{"formula": "amorphous indium-zinc oxide (1:1 In:Zn)", "case": "O atom (bonded to 3 In and 1 Zn; 2.86 Å from the defect) at interstitial H (charge +1; as a hydroxyl; nearest metals Zn at 2.5 Å, In at 2.6 Å, In at 2.6 Å, In at 2.7 Å and In at 3.1 Å)", "xc": "HSE06 on r²SCAN geometries", "remark": "such values missed their lab check; a learned potential made the glass; includes a lasting rearrangement of the glass", "quadrupole coupling C_Q of ¹⁷O [MHz]": -3.14}
{"formula": "ordered AlSb0.75As0.25", "sg": "P-43m, cubic", "case": "C_i, ordered alloy", "xc": "DD-RSH-CAM", "remark": "a lower state may be missing; this method missed its lab check", "lowest stable charge [e]": -2}
{"formula": "amorphous indium-gallium oxide (1:5 In:Ga)", "case": "O atom (bonded to 1 In and 2 Ga at 1.81 to 2.30 Å), defect-free, melt-quenched sample 3", "xc": "r²SCAN", "remark": "such values missed their lab check; a learned potential made the glass", "quadrupole coupling C_Q of ¹⁷O [MHz]": 5.66, "field-gradient asymmetry η": 0.44}
{"formula": "amorphous gallium-zinc oxide (1:2 Ga:Zn)", "case": "Zn atom (bonded to 3 O and 1 H; to 3 O without the defect; 1.74 Å from the defect) at interstitial H (charge -1; as H on metal; nearest metals Ga at 1.6 Å, Zn at 1.7 Å, Zn at 2.8 Å, Ga at 3.1 Å and Zn at 3.4 Å)", "xc": "r²SCAN", "remark": "such values missed their lab check; a learned potential made the glass; usually not the lowest form at this charge; includes a lasting rearrangement of the glass", "quadrupole coupling C_Q of ⁶⁷Zn [MHz]": -24.8, "field-gradient asymmetry η": 0.65}
{"formula": "shorted capacitor of polar (Pca21) Hf0.5Zr0.5O2 (001) on Ti-ended TiN(111) and under Ta(110)", "case": "8 cation planes thick, ordered alloy, rock-salt TiN and bcc Ta strained to fit the film, abrupt single-domain model, polarization counted from cubic fluorite, polarized away from the top interface, planes counted from the interface that the polarization points away from", "xc": "r²SCAN+rVV10", "remark": "not checked against measurements; the film became distorted at an interface", "density of states at the Fermi level in cation plane 7 [per eV per cation]": 0.058, "density of states at the Fermi level in cation plane 8 [per eV per cation]": 0.33}
{"formula": "amorphous mixed oxide of indium, gallium and zinc in the atomic proportions 1:2:1", "case": "O atom (neighbours Ga at 1.82 Å (which has 4 O), Ga at 1.95 Å (5 O), Ga at 1.98 Å (5 O)), quenched structure 8, no defects, broadening of 1 eV, energy axis shifted so the ZnO peak matches experiment", "xc": "r²SCAN with a full core hole", "remark": "such values missed their lab check; a learned potential made the glass", "onset of the O K-edge absorption (where the cross-section reaches 0.25 Mb) [eV]": 532.66, "centroid of the O K-edge absorption (over 528 to 548 eV) [eV]": 538.85, "peak energy of the O K-edge absorption (1st of 4 peaks) [eV]": 534.9, "peak energy of the O K-edge absorption (2nd of 4 peaks) [eV]": 536.5, "peak energy of the O K-edge absorption (3rd of 4 peaks) [eV]": 538.6, "peak energy of the O K-edge absorption (4th of 4 peaks) [eV]": 544.8}
{"formula": "ZrSi2", "sg": "Cmcm", "case": "dissolved Ru, rich limits set by the pure elements or spontaneous vacancies, ignoring other compounds", "xc": "r²SCAN", "remark": "not checked against measurements", "equilibrium activation energy of diffusion as an interstitial, from its most stable site (Zr-rich) [eV]": 3.73, "equilibrium activation energy of diffusion as an interstitial, from its most stable site (Si-rich) [eV]": 3.73}
{"formula": "bare W(110) slab", "case": "C atom (in C5H13O2Si; bonded to 3 H and C) of reacted Si(nPr)(OMe)3 (split into C5H13O2Si (on W) and CH3O (on W)), surface coverage 0.67 nm⁻²", "xc": "r²SCAN+rVV10", "remark": "other products may be lower", "bond length C-H [Å]": 1.09, "bond length C-C [Å]": 1.52, "height above the adsorbate-free surface's top heavy atom [Å]": 5.5}
{"formula": "amorphous mixed oxide of indium, gallium and zinc in the atomic proportions 1:4:1", "case": "O atom (bonded to 3 Ga; 2.62 Å from the defect) at interstitial H (charge -1; as a hydroxyl; nearest metals Zn at 2.4 Å, Ga at 2.4 Å, Ga at 2.4 Å, Ga at 2.5 Å and Ga at 2.7 Å)", "xc": "LAK on r²SCAN geometries", "remark": "such values missed their lab check; a learned potential made the glass; metals trap two of the electrons, and in HSE06 such forms are almost never as stable as charge +1; includes a lasting rearrangement of the glass", "quadrupole coupling C_Q of ¹⁷O [MHz]": 6.04}
{"formula": "Al2O3 (amorphous, 7.2 surface OH per nm²)", "case": "surface O atom (bonded to H and 2 Al; donating an H bond to O; 2.5 Å below the adsorbate-free surface's top heavy atom) beside the adsorbed product of the step O-H* + TiCl4 → O-TiCl3* + HCl, surface coverage 0.90 nm⁻²", "xc": "r²SCAN+rVV10", "remark": "one small patch, and a learned potential made the glass; the surface is metastable, as it has a lower form; the product may have lower forms", "bond length O-H [Å]": 1.02, "shortest bond length O-Al [Å]": 1.78, "longest bond length O-Al [Å]": 1.79, "hydrogen-bond length from H to its acceptor (donated to O) [Å]": 1.56}
{"formula": "HfO2", "sg": "P42/nmc", "case": "interstitial C", "xc": "r²SCAN", "distance from the C atom to its nearest neighbour, O (charge -2) [Å]": 1.43}
{"formula": "(0001) surface of β-Si3N4 with OH and NH coverages of 6.0 and 6.0 nm⁻²", "case": "C atom (in C12H33HfN4; bonded to 3 H and C; one of 4 alike) of reacted Hf(NEtMe)4 (turned into C12H33HfN4 (with H from the slab, on O)), surface coverage 0.67 nm⁻²", "xc": "r²SCAN ΔSCF on r²SCAN+rVV10 geometries", "remark": "not checked against measurements; the surface is metastable, as it has a lower form; other products may be lower", "core-level C 1s binding-energy shift (relative to C bonded to 3 H and C in gaseous Hf(NEtMe)4) [eV]": 0.30, "initial-state part of the C 1s shift (relative to C bonded to 3 H and C in gaseous Hf(NEtMe)4) [eV]": 1.01, "final-state (screening) part of the C 1s shift (relative to C bonded to 3 H and C in gaseous Hf(NEtMe)4) [eV]": -0.71}
{"formula": "formation of Ti(CH3CH(CH3)O)3(SiH3) and SiH3OCH(CH3)2 from Ti(CH3CH(CH3)O)4 and Si2H6 in the gas phase", "xc": "ωB97X-D3(BJ)", "reaction entropy at 298 K and 1 bar [J/(mol K)]": 33.4, "zero-point contribution to the reaction enthalpy [kJ/mol]": 1.9}
{"formula": "amorphous gallium-zinc oxide (5:1 Ga:Zn)", "case": "O atom (bonded to 3 Ga; 3.85 Å from the defect) at interstitial H (charge -1; as a hydroxyl; nearest metals Zn at 2.5 Å, Ga at 2.5 Å, Ga at 2.6 Å, Ga at 2.6 Å and Ga at 2.8 Å)", "xc": "r²SCAN", "remark": "such values missed their lab check; a learned potential made the glass; metals trap two of the electrons", "quadrupole coupling C_Q of ¹⁷O [MHz]": 5.72, "field-gradient asymmetry η": 0.54}
{"formula": "Ir", "sg": "Fm-3m, cubic", "case": "Ti randomly substituted for Ir, 5.8 defects per 100 lattice sites", "xc": "LDA on PBEsol geometries", "density of states at the Fermi level [states/(eV atom)]": 0.86}
{"formula": "H2O* → OH* + H* on Ru(10-15) with 2.4 Me-amd per nm²", "case": "1.69 nm² cell, Me-amd: N,N'-dimethylacetamidinate", "xc": "harmonic transition-state theory on rev-vdW-DF2", "remark": "this method missed its lab check on clean surfaces' barriers", "log10 of the forward rate constant in s⁻¹ (200 °C)": 7.8, "log10 of the forward rate constant in s⁻¹ (300 °C)": 8.7, "log10 of the forward rate constant in s⁻¹ (400 °C)": 9.3, "log10 of the backward rate constant in s⁻¹ (300 °C, per site at unit coverages)": 2.0}
{"formula": "Al(hexafluoroacetylacetonate)(CH3)2* → Al(CH3)2* + hexafluoroacetylacetonate* on Rh(211)", "case": "hfac: hexafluoroacetylacetonate", "xc": "r²SCAN+rVV10//rev-vdW-DF2", "remark": "this method puts whole depositions too far uphill; the slab's lower magnetic state isn't used", "reaction energy (each species adsorbed separately) [eV]": 0.14}
{"formula": "fcc Cu Σ5(310)[001] STGB (Ni on a host site at the boundary)", "case": "GB coverage of one Ni atom per 0.20 nm², uniaxial strain along the GB normal at 0 K with no lateral strain, 40-site bicrystal supercell, shortest dimension 3.6 Å, 12 Å between GBs, zero strain at the solute-free bicrystal length, positive in tension", "xc": "r²SCAN", "remark": "the boundary hardly binds this guest, so it's unlikely to reach this coverage; not fully relaxed", "normal stress (at 15.75% strain) [GPa]": 11.1, "normal stress (at 16.5% strain) [GPa]": 10.3, "normal stress (at 18% strain) [GPa]": 10.4}
{"formula": "reaction Zr(cyclo[CCHCHCHCH])(CH3)2(Cp)* → Zr(CH3)2(Cp)* + cyclo[CCHCHCHCH]* on Al-terminated D023-ZrAl3(110)", "xc": "harmonic transition-state theory on rev-vdW-DF2", "remark": "this method missed its lab check on barriers; no saddle was found on the path", "log10 of the forward rate constant in s⁻¹ (200 °C)": 11.2, "log10 of the forward rate constant in s⁻¹ (300 °C)": 11.6, "log10 of the forward rate constant in s⁻¹ (400 °C)": 11.8, "log10 of the backward rate constant in s⁻¹ (300 °C, per site at unit coverages)": 10.4}
{"formula": "product complex of the gas-phase oxygen transfer Ir(hfac)(CO)2 + N2O → IrO(hfac)(CO)2 + N2", "case": "singlet; hfac: hexafluoroacetylacetonate", "xc": "ωB97M-V//ωB97X-D3(BJ)", "remark": "not checked against measurements; spin-contaminated", "enthalpy at 298 K relative to the separated reactants [kJ/mol]": 87.7}
{"formula": "amorphous mixed oxide of indium, gallium and zinc in the atomic proportions 1:1:4", "case": "O atom (bonded to 4 Zn; 3.07 Å from the defect) at an O vacancy with one H 3.8 Å away (charge -1; as H on metal; the missing O was bonded to 1 In, 1 Ga and 2 Zn; the metals nearest to the vacant site are Zn at 1.6 Å, In at 1.6 Å, Zn at 2.1 Å, Zn at 2.4 Å and Ga at 2.9 Å)", "xc": "r²SCAN", "remark": "not checked against measurements; a learned potential made the glass; it may ionize in a larger cell; metals trap two of the electrons, and in HSE06 such forms are almost never as stable as charge +1; without the cell's charged background, about 0.2 eV higher per unit of positive charge; with the core hole its sign may differ", "initial-state O 1s binding-energy shift (relative to its element's mean in the defect-free film) [eV]": -0.26, "initial-state O 1s binding-energy shift (relative to the same atom without the defect) [eV]": -0.01}
{"formula": "a Ga dangling bond (backed by three N) with Si in place of the Ga near the interface of SiO2 on the polar faces of Al0.25Ga0.75N", "case": "0.5 Å into the Al0.25Ga0.75N from interface 1, the metal face, (0001), of Al0.25Ga0.75N against SiO2", "xc": "TASK", "remark": "one site in one model; shallow levels aren't counted; a nearby site is lower; a lower state of another sort isn't counted; the carrier is trapped on other atoms nearby", "stable charge with the Fermi level at the VBM of Al0.25Ga0.75N [e]": 2, "stable charge with the Fermi level at the CBM of Al0.25Ga0.75N [e]": -1}
{"formula": "zinc-blende GaAs", "case": "Fe_i, charge +2, spin 2, about C3v symmetry, nucleus: As with 4 Ga at 2.43 to 2.46 Å, 4.7 Å from the atom with the most spin, mean of 3 alike", "xc": "HSE", "quadrupole coupling eQVzz/h of ⁷⁵As [MHz]": 19.8, "field-gradient asymmetry η": 0.41, "net spin on the atom (in its Voronoi cell) [electrons]": 0.007, "net s spin on the atom (in its PAW sphere) [electrons]": 0.001, "net p spin on the atom (in its PAW sphere) [electrons]": 0.004}
{"formula": "SiC", "sg": "F-43m, cubic", "case": "Na_i at the 30° C-core Shockley partial, Burgers vector 1/6⟨112⟩, line along ⟨110⟩, glide plane (111), core structure: glide set, with its core atoms paired along the line, one defect per 12.3 Å of line", "xc": "r²SCAN", "distance from Na to its nearest atom (at the core, charge +1) [Å]": 2.27, "Löwdin charge of Na (at the core, charge +1) [e]": 0.82, "distance of its best site from the core's centre (charge +1) [Å]": 0.4, "excess Voronoi volume of its best site in the clean core (charge +1) [%]": 3.7}